- Hf2 N8 Ta1 Zr5 [P1, triclinic]: r2SCAN density of states N(E) averaged over approximately EF ± 0.4 eV 0.265 states/eV per atom
- La5Si3O [P63/mcm]: vdW-DF-cx density of states N(E) averaged over approximately EF ± 0.4 eV 0.669 states/eV per atom
- Co1 La2 Si1 [R3m, rhombohedral], neutral Si self-interstitial, calculated in a cell of 28 atoms: HSE06 density of states N(E) averaged over approximately EF ± 0.4 eV 0.763 states/eV per atom
- Co3 Si1 [P6₃/mmc, hexagonal], Co-site Mn, 1 out of 18: rev-vdW-DF2 density of states N(E) averaged over approximately EF ± 0.4 eV 1.248 states/eV per atom, electron spin polarization in an energy window around EF 0.25 %, net spin magnetization integrated over the cell 2.623 μB, maximum spin magnetic moment on a single atom 1.987 μB
- HfTi3VN5 [Cm], neutral V-on-Ti antisite (site 3 of 3), 30-atom cell: r2SCAN-L density of states N(E) averaged over approximately EF ± 0.4 eV 0.431 states/eV per atom
- Cu1 P1 Sr1 [P-6m2, hexagonal], neutral He in an interstitial position, calculated in a cell of 24 atoms: PBEsol density of states N(E) averaged over approximately EF ± 0.4 eV 0.231 states/eV per atom
- Hf1 S2 Sn1 Te2 [P3m1, trigonal], neutral Te vacancy (site 2 of 4), calculated in a cell of 36 atoms: rVV10 density of states N(E) averaged over approximately EF ± 0.4 eV 0.459 states/eV per atom
- B11 TiAu [P4/nmm], Ag substituting for Ti, 1 in 16: WC density of states N(E) averaged over approximately EF ± 0.4 eV 0.738 states/eV per atom
- MnPtPd2 [P4/mmm], Cr substituting for Mn, 1 in 8: r2SCAN density of states N(E) averaged over approximately EF ± 0.4 eV 0.845 states/eV per atom, electron spin polarization in an energy window around EF 1.05 %, net spin magnetization integrated over the cell 37.3 μB, maximum spin magnetic moment on a single atom 4.235 μB
- ordered ScSe₀.₇₅S₀.₂₅ [Cmmm, orthorhombic], Se-site B (site 2 of 2), 1 out of 12: PBEsol density of states N(E) averaged over approximately EF ± 0.4 eV 0.469 states/eV per atom
- uranium nitride chloride [P4/nmm, tetragonal], Cl-site Se, with 25% selenium: OFR2 density of states N(E) averaged over approximately EF ± 0.4 eV 1.080 states/eV per atom, electron spin polarization in an energy window around EF 97.79 %, net spin magnetization integrated over the cell 7 μB, maximum spin magnetic moment on a single atom 1.836 μB
- α-molybdenum diboride, B-site C, 1 out of 16: WC density of states N(E) averaged over approximately EF ± 0.4 eV 0.464 states/eV per atom
- C3 Nb2 Ti1 [C2/m, monoclinic]: r2SCAN density of states N(E) averaged over approximately EF ± 0.4 eV 0.325 states/eV per atom
- C5 O1 Zr6 [C2/m, monoclinic], neutral Zr vacancy (site 1 of 2), calculated in a cell of 36 atoms: LDA density of states N(E) averaged over approximately EF ± 0.4 eV 0.229 states/eV per atom
- Mg2 Ni9 Zr1 [R-3m, rhombohedral], Zr-site Ti, 1 out of 4: vdW-DF2 density of states N(E) averaged over approximately EF ± 0.4 eV 1.013 states/eV per atom
- Ag1 Co4 Se8 [I-4m2, tetragonal], neutral Se self-interstitial, calculated in a cell of 26 atoms: r2SCAN density of states N(E) averaged over approximately EF ± 0.4 eV 0.417 states/eV per atom
- La2 Ni1 Pt3 Si4 [C222, orthorhombic], Si-site Ge (site 2 of 3), 1 out of 12: HSE06 density of states N(E) averaged over approximately EF ± 0.4 eV 0.392 states/eV per atom
- Sc4Pd2HgIn [C2/m]: r2SCAN density of states N(E) averaged over approximately EF ± 0.4 eV 0.719 states/eV per atom
- TiNbSi [P31m], W substituting for Ti, 1 in 9: r2SCAN+SOC density of states N(E) averaged over approximately EF ± 0.4 eV 0.750 states/eV per atom
- Ba2CuO3 [Immm], P substituting for O (next to 1 Cu), 1 in 15: HSE06 density of states N(E) averaged over approximately EF ± 0.4 eV 0.104 states/eV per atom
- Al1 Cu1 Pt2 [P4/mmm, tetragonal], Cu-site Au, 1 out of 8: HSE12s density of states N(E) averaged over approximately EF ± 0.4 eV 0.179 states/eV per atom
- Cu3Au-type NbIr₃, Nb-site Ag, with 12.5% silver: HSE06 density of states N(E) averaged over approximately EF ± 0.4 eV 0.351 states/eV per atom
- Ca2Rh4InSb3 [C222], Bi substituting for Sb (4-fold site), 1 in 9: PBEsol density of states N(E) averaged over approximately EF ± 0.4 eV 0.583 states/eV per atom
- N1 Ti1 Zr2 [Immm, orthorhombic], neutral Ti self-interstitial, calculated in a cell of 36 atoms: HISS density of states N(E) averaged over approximately EF ± 0.4 eV 0.446 states/eV per atom
- Al3 Ca2 Rh1 [R-3m, rhombohedral], neutral Ca-on-Al antisite defect, calculated in a cell of 24 atoms: AM05 density of states N(E) averaged over approximately EF ± 0.4 eV 0.534 states/eV per atom
- As1 Cu3 S4 [P-43m, cubic], Cu-site Ga, 1 out of 12: M06-SX density of states N(E) averaged over approximately EF ± 0.4 eV 0.157 states/eV per atom
- VSi2 [I4/mmm], Ge substituting for Si, 1 in 18: r2SCAN density of states N(E) averaged over approximately EF ± 0.4 eV 0.403 states/eV per atom
- Mo2 Se7 Ta2 Te1 [Pm, monoclinic]: HSE12s density of states N(E) averaged over approximately EF ± 0.4 eV 0.431 states/eV per atom
- indium(II) telluride-II, In-site Ag, 1 out of 16: LDA density of states N(E) averaged over approximately EF ± 0.4 eV 0.411 states/eV per atom
- B3 Cu2 Rh4 [Amm2, orthorhombic], neutral Rh vacancy (site 2 of 4), calculated in a cell of 36 atoms: BEEF-vdW density of states N(E) averaged over approximately EF ± 0.4 eV 0.312 states/eV per atom
- Au2 Ta3 [I4/mmm, tetragonal], neutral Au vacancy, calculated in a cell of 25 atoms: AM05 density of states N(E) averaged over approximately EF ± 0.4 eV 0.616 states/eV per atom
- Y3Pd2Si3 [P21/m], neutral Si vacancy (4-fold site), 32-atom cell: PBEsol density of states N(E) averaged over approximately EF ± 0.4 eV 0.528 states/eV per atom